[optB88-vdW//rev-vdW-DF2] elementary step HCOOH* ⟶ HCOO* + H* on a Ru(0001) surface precovered with 1,5-cyclooctadiene at 1.3 nm⁻², 1.59 nm² cell, cod: 1,5-cyclooctadiene (remark: not checked against measurements): reaction energy for separately adsorbed reactants and products = -1.14 eV
[r2SCAN] orthorhombic Si2CN4 (silicon carbodiimide nitride) (#41), Ag on the Si site (AgSi): Bader charge of the Ag atom in charge state +2 = 0.66 e, Bader charge of the Ag atom in charge state +1 = 0.61 e, Bader charge of the Ag atom in charge state -2 = 0.82 e, Bader charge of the Ag atom in charge state -3 = 0.55 e
[PW6B95-D3(BJ)//ωB97X-D3(BJ)] gas-phase reaction Ni(tmeda)Cl2 + OH → Ni(CH3N(CH2)CH2CH2N(CH3)CH3)Cl2 + H2O, tmeda: tetramethylethylenediamine (remark: the same calculation in ωB97M-V missed its lab check on transition metals' reaction enthalpies; spin-contaminated): H(products) − H(reactants) at 298 K = -151.4 kJ mol⁻¹
[rev-vdW-DF2] a-InGaZnO4 (6.9 OH/nm²), band of the O-H stretch of OH bonded to Ga (one mode per cell) at the reacting site before the step O-H* + SiMe3(NMe2) → O-SiMe3* + HNMe2, 1.2 nm² per periodic cell (remark: not checked against measurements; one small patch, and a learned potential made the glass): infrared intensity per cell for polarization perpendicular to the surface = 3.9 km/mol
[r2SCAN-D4/SMD//B3LYP-D4] the aqueous oxidation of the Si-H bond of Si(OH)3-H by H2SO5, 3 further explicit waters, etchant at 1 mol/L, its parts already together, multistep oxidation (remark: this method missed its lab check): reactant-complex free energy at 25 °C, referenced to the free reactants = 9.8 kJ mol⁻¹, G_rel of the 1st TS (Si–O formation with 2-fold H transfer, 25 °C, separated reactants as reference) = 47.7 kJ mol⁻¹, relative Gibbs energy of the intermediate adduct (25 °C, separated reactants taken as zero) = 39.8 kJ mol⁻¹, free energy of the second transition state with respect to the isolated reactants, H–O bond making, Si–H bond breaking, O–O bond breaking and 2 H transfers, 25 °C = 46.0 kJ mol⁻¹, G(product complex) − G(separated reactants) at 25 °C = -440.2 kJ mol⁻¹
[TASK] substitutional O on the site of a threefold As with three Ga neighbours, near the interface between HfO2 and GaAs(110), interface 2: lower (110) face of GaAs abutting HfO2, 1.1 Å into GaAs (remark: one site in one model; a metastable level in HSE06; includes a wider rearrangement of the stack; the carrier is trapped on other atoms nearby; the same calculation in HSE06 missed its lab check): thermodynamic charge-state transition energy (0/-1) from the valence band top of GaAs = 0.76 eV
[r2SCAN] Mg at the coincidence interface of Rh(111) with bcc Ta(110), substitution at the most compressed Rh site, one solute atom every 0.75 nm², surface cells coinciding 6:5, rotation angle 19.5°, Ta strained -0.4%/-2.4% (remark: not checked against measurements; an idealized interface, with no sites tried inside the Ta): ΔE_seg (bulk Rh substitutional reference, negative = exothermic segregation) = 0.03 eV
[r2SCAN+rVV10//rev-vdW-DF2] reaction HMe-amd* → Me-amd* + H* on Al-terminated Ni2Al3(10-11), HMe-amd: N,N'-dimethylacetamidine, Me-amd: N,N'-dimethylacetamidinate (remark: the same calculation in rev-vdW-DF2 missed its lab check): reaction barrier measured from the adsorbed reactant = 1.15 eV, ETS relative to the gas-phase reactant = -1.64 eV
[r2SCAN+rVV10] hydroxylated wurtzite ZnO(10-10) (OH_t 3.0 nm⁻², OH_br 3.0 nm⁻², H2O 3.0 nm⁻²), F atom (in F5W; bonded to W; accepting an H bond from O; one of 4 alike) of the adsorbed product of the step O-H* + WF6 → O-WF5* + HF, adsorbate coverage of 0.75 per nm² (remark: the product may have lower forms): d(F–W) = 1.90 Å, hydrogen-bond distance to the H of the donor O–H group = 1.79 Å, vertical distance above the highest heavy atom of the adsorbate-free surface = 2.0 Å
[LAK with a full core hole on r2SCAN geometries] a-InGaZnO (In:Ga:Zn = 5:1:3), O atom (of those within 4 Å) whose 1s level changes most at an O vacancy (charge +2) (remark: such values missed their lab check; a learned potential made the glass; some sites aren't minima in HSE06; some sites include a lasting rearrangement of the glass): avg. O K-edge XAS ΔE_onset (27 sites, ref. same atom without defect) = -0.25 eV, shift of the O K-edge absorption threshold with respect to the same atom in the absence of the defect, minimum across 27 sites = -1.02 eV, shift of the O K-edge absorption threshold with respect to the same atom in the absence of the defect, maximum across 27 sites = 0.59 eV, 1σ spread in the O K-edge onset shift across 27 sites = 0.40 eV, site-averaged O K-edge onset shift ΔE_onset for O bonded to 2 In and 2 Zn (6 sites, relative to the same atom in the defect-free cell) = -0.41 eV, site-averaged O K-edge onset shift ΔE_onset for O bonded to 3 In and 1 Zn (5 sites, relative to the same atom in the defect-free cell) = -0.05 eV
[HSE06 ΔSCF on r2SCAN+rVV10 geometries] α-cristobalite SiO2(101) with 4.9 single silanols per nm², C atom (in C12H31GaN3; bonded to 2 H, N and C; C-N 1.47 Å, C-C 1.52 Å; one of 4 alike) of reacted Ga(NEt2)3 (turned into C12H31GaN3 (with H from the slab, on O)), coverage 0.61 per nm² (remark: its lab check passed, but had no case like this; other products may be lower): C 1s binding energy (referenced to the vacuum level of the adsorbate-free surface, calibrated to one measured line) = 291.10 eV
[r2SCAN+rVV10] otherwise clean germanium (001)-(2×1) surface, reaction Br* + H* → HBr(g) (recombinative desorption) at facing atoms of two dimer rows (Ge-Br and Sn-H), in-plane supercell area 2.56 nm² (remark: this method missed its lab check on barriers): activation energy = 0.99 eV, Ea,rev (from adsorbed products) = 0.00 eV, overall barrier height, largest energy difference between any state and a later, higher one, counting desorption = 1.45 eV
[r2SCAN ΔSCF on r2SCAN+rVV10 geometries] hydroxylated bixbyite In2O3(111) substrate with 3.4 × 10¹⁴ bridging OH groups/cm², surface In atom (bonded to 5 O, and to O of the adsorbate; 1.2 Å below the adsorbate-free surface's top heavy atom; In-O 2.09 to 2.48 Å, In-adsorbate O 2.12 Å) beside intact adsorbed HCOOH, adsorbate coverage of 0.56 per nm² (remark: at best metastable, as a reacted form is lower): ΔEB(In 3d5/2) relative to the substrate line = 0.53 eV, In 3d5/2 initial-state shift vs. the substrate line = 0.36 eV, In 3d5/2 XPS shift due to final-state effects, measured from the substrate's own peak = 0.17 eV
[DD-PBE0] self-trapped holes (a peroxide at charge +2) in amorphous Ga-Zn oxide (Ga:Zn = 1:2), on atoms within a few Å of an O site at the top of the valence band, originally bonded to Zn at 1.94 Å, Zn at 1.95 Å, Zn at 1.99 Å, Zn at 2.04 Å (remark: a learned potential made the glass; not checked against measurements, and a related check on crystals missed; a single hole may be bound too weakly; one site in one model): correlation energy U = -0.56 eV
[RPBE on r2SCAN geometries] Mo2C (Pbcn), Ir migration by the interstitial mechanism, axes a < c < b (remark: not checked against measurements; a lower, disordered structure isn't counted): diffusion barrier along [001] = 0.75 eV, activation energy for migration in three dimensions = 1.41 eV, solution energy at the highest saddle point, relative to bulk Ir = 6.25 eV
[RPBE at r2SCAN's lattice] bixbyite yttrium oxide, complex of Ca on the Y site and Si on the Y site (CaY–SiY), charge state 0, C1 symmetry: average distance between the defect Si atom and 4 neighboring O atoms = 1.698 Å
[B2GP-PLYP-D3(BJ)//ωB97X-D3(BJ)] the gas-phase dissociative electron attachment e⁻ + Te(tBu)Cl → Te(tBu) + Cl⁻ (remark: not checked against measurements): thermochemical threshold at 0 K = -0.83 eV
[HSE06 ΔSCF on r2SCAN+rVV10 geometries] AlN(10-10) surface with every topmost Al capped by one OH and every topmost N by one H, Ti atom (in C6H18N3Ti; bonded to 3 N, and to O of the surface) of the adsorbed product of the step O-H* + Ti(NMe2)4 → O-Ti(NMe2)3* + HNMe2, adsorbate coverage of 1.08 per nm² (remark: not checked against measurements; the surface is metastable, as it has a lower form; the product may have lower forms; less sure for a transition metal in a compound): core-level Ti 2p3/2 binding-energy shift (relative to Ti bonded to 4 N in gaseous Ti(NMe2)4) = 0.54 eV
[r2SCAN] cubic AlAs (aluminum arsenide) (#216), (110) equi-biaxial tensile straining with free Poisson relaxation perpendicular to the plane: average in-plane true stress at 0.8% biaxial strain = 1.28 GPa, average in-plane true stress at 2% biaxial strain = 3.12 GPa, average in-plane true stress at 4% biaxial strain = 5.92 GPa, average in-plane true stress at 6% biaxial strain = 8.34 GPa, average in-plane true stress at 8% biaxial strain = 10.3 GPa, average in-plane true stress at 10% biaxial strain = 11.9 GPa
[ωB97X-D3(BJ)] product complex of the gas-phase ligand exchange Ti(N(CH3)2)3Cp + AlCl3 → Ti(N(CH3)2)3Cl + AlCpCl2, spin singlet: length of the Ti–C bond that is cleaved in the reaction = 3.80 Å, Mayer bond order of the reaction's scissile Ti–C bond = 0.06, length of the Al–Cl bond that is cleaved in the reaction = 2.19 Å, Mayer bond order of the reaction's scissile Al–Cl bond = 0.77, r(Ti–Cl) for the bond made in the reaction = 2.58 Å, Ti–Cl Mayer BO (bond made in the reaction) = 0.46
[optB88-vdW//rev-vdW-DF2] surface reaction Si(CH3)2(N(C(CH3)(NCH3))(CH3))(a) → Si(CH3)(N(C(CH3)(NCH3))(CH3))(a) + CH3(a) on Co(0001) (remark: not checked against measurements): reaction energy for separately adsorbed reactants and products = 0.11 eV
[HSE06] monoclinic HfO2 (P21/c), La on Hf's site next to interstitial Cu, charge +1, spin 1/2, about C1 symmetry, nucleus: O with 1 Cu at 1.91 Å, 2 Hf at 2.06 to 2.17 Å and 1 La at 2.34 Å, 1.91 Å from the atom with the most spin: p contribution to the site's PAW-sphere spin magnetisation = 0.074 electrons
[r2SCAN with a full core hole] amorphous In-Ga oxide (In:Ga = 2:1), O atom (neighbours Ga at 1.97 Å (which has 4 O), In at 2.17 Å (5 O), In at 2.22 Å (6 O), In at 2.24 Å (5 O); 2.65 Å from the defect) at an O vacancy (charge 0; the missing O was bonded to 4 In; nearest metals In at 1.8 Å, In at 1.9 Å, In at 2.4 Å, In at 2.5 Å and Ga at 3.5 Å), 1 eV broadening, energy scale calibrated to ZnO's measured peak (remark: not checked against measurements; a learned potential made the glass): O K-edge absorption cross section at the 1st of 3 peaks = 1.57 Mb, O K-edge XAS intensity at the top of peak 2 of 3 (as a cross section) = 0.56 Mb, maximum cross-section of the 3rd of 3 peaks in the O K-edge absorption spectrum = 0.69 Mb
[ωB97X-D3(BJ)] gas-phase adduct of MoOF4 with H2O2 preceding protonolysis to MoO(OOH)F3 and HF, spin singlet: length of the Mo–F bond that is cleaved in the reaction = 1.87 Å, Mayer bond order of the reaction's scissile Mo–F bond = 0.81, length of the H–O bond that is cleaved in the reaction = 0.98 Å, Mayer bond order of the reaction's scissile H–O bond = 0.95, r(Mo–O) for the bond made in the reaction = 2.44 Å, Mo–O Mayer BO (bond made in the reaction) = 0.30
[r2SCAN] Ga on Hf's site near the interface of amorphous HfO2 on amorphous In3GaZn2O8, 5.8 Å into the amorphous HfO2 from interface 1, at a site bonded to 6 O (remark: one site in one model; one charge is only metastable; involves a charge at which the stack's own anions bond to each other; the same calculation in HSE06 missed its lab check): defect level (+1/-1) above EV of a-In3GaZn2O8 = -0.03 eV
[r2SCAN] amorphous ternary oxide containing gallium and zinc in a mole ratio of 1 to 5, O atom (bonded to 2 Ga and 1 Zn; 3.64 Å from the defect) at interstitial H (charge -1; as a hydroxyl; nearest metals Zn at 2.5 Å, Zn at 2.5 Å, Zn at 2.6 Å, Zn at 2.6 Å and Zn at 2.9 Å) (remark: such values missed their lab check; a learned potential made the glass; it may ionize in a larger cell; metals trap two of the electrons, and in HSE06 such forms are almost never as stable as charge +1; includes a lasting rearrangement of the glass): NQCC C_Q for ¹⁷O = 5.32 MHz, EFG asymmetry parameter η = 0.52
[HISS] interstitial O near the Si(001)/HfSiO4 interface, 0.5 Å into the Si from interface 2, the lower (001) face of Si against HfSiO4, bonded to 3 Si at charge +2, bonded to 2 Si at charge -2, Fermi level at the VBM of Si, against O2 molecules (remark: one site in one model; its rebonding leaves an atom further out short of a bond; not checked against measurements): formation energy of the defect with charge q = -1 = 0.12 eV, formation energy of the defect with charge q = -2 = 1.36 eV
[r2SCAN+rVV10] Mg cluster of 6 atoms on β-Si3N4(10-10) carrying 4.5 NH2/nm² and 4.5 NH/nm², minimum-energy configuration found, non-reacted with the surface (remark: this method missed its lab check): average adatom–adatom binding energy per atom of the cluster, isolated-adatom reference (positive = attractive) = 0.55 eV, energy required to detach a single atom from the cluster onto the bare surface as an isolated adatom = 0.63 eV, E_form per atom (vs. bulk metal) = 0.91 eV, energy released per atom on forming the adsorbed cluster from free gas-phase atoms (positive if exothermic) = 0.91 eV, binding energy relative to separate adsorbed clusters of 4 and 2 atoms (positive if bound) = 0.93 eV, binding energy relative to separate adsorbed clusters of 3 and 3 atoms (positive if bound) = 1.04 eV
[ωB97M-V/SMD//B3LYP-D4] cleavage of the Si–O bond in Si(OSiH3)2(CH3)-OSiH3, a molecular model of low-k organosilicate glass, by aqueous H3PO4, associative pathway, 3 additional explicit waters, etchant concentration 1 mol/L (remark: this method missed its lab check): electronic energy change on forming the intermediate adduct from the isolated reactants = 1.3 kJ mol⁻¹
[HSE06] monoclinic zirconia (#14), Pd on the Zr site (PdZr), charge -3, spin 1/2, about C1 symmetry, nucleus: Zr with 7 O at 1.96 to 2.31 Å, 3.69 Å from the atom with the most spin (remark: hardly checked against measurements for such a metal; the isotropic part is numerically unsure by about 3 MHz; the isotropic part lacks core polarization): ⁹¹Zr isotropic hyperfine coupling constant = -2.32 MHz
[transition-state theory on HSE06-D3(BJ)//r2SCAN+rVV10] MgO(100) at zero adsorbate coverage, ligand transfer O* + SOBr2 → O-SOBr* + Br*, which hands Br to a top Mg atom (originally bonded to 5 O), 1.41 nm² slab cell (remark: not checked against measurements; the ligand ends on another atom): lg(k/s⁻¹) at 150 °C, reactant already adsorbed = 5.8, lg(k/s⁻¹) at 250 °C, reactant already adsorbed = 7.1, lg(k/s⁻¹) at 350 °C, reactant already adsorbed = 8.0
[RPBE//rev-vdW-DF2] dissociation of H from adsorbed BH2OC(CH3)(CHC(CH3)(O)), leaving BHOC(CH3)(CHC(CH3)(O))* with H* also adsorbed, at Rh(100) (remark: a lower, chelated state may have been missed): reaction barrier measured from the adsorbed reactant = 0.34 eV